| Formula | Symmetry | Case | Method | Remark | Density of states within about 0.4 eV of the Fermi energy [states/eV per atom] |
|---|---|---|---|---|---|
| La8SiGe5 | I-4 | - | DFT-PBEsol | - | 0.621 |
| WCoPt | Imm2 | neutral W-on-Co antisite defect, 27-atom cell | vdW-DF2 | - | 0.861 |
| Mg3Au4Sn | Im-3m | substitutional Ga on the Sn site, 1 in 4 | r2SCAN+SOC | - | 0.274 |
| Sr2MgIn3Al4 | P-4m2 | substitutional Ga on the Al site (site 1 of 3), 1 in 16 | rVV10 | - | 0.293 |
| Sr2PtZn7 | C222 | - | r2SCAN+rVV10 | doubtful | 0.419 |
| Ta8W | I4/mmm | neutral N interstitial, 27-atom cell | DFT-PBEsol | - | 1.005 |
| NbRuGe | P-6m2 | - | optB88-vdW | - | 0.566 |
| Ti8In19Hg | Cmmm | - | DFT-PBEsol | doubtful: the average over energy may be far from the value at the Fermi level itself, and can even change the other way | 0.699 |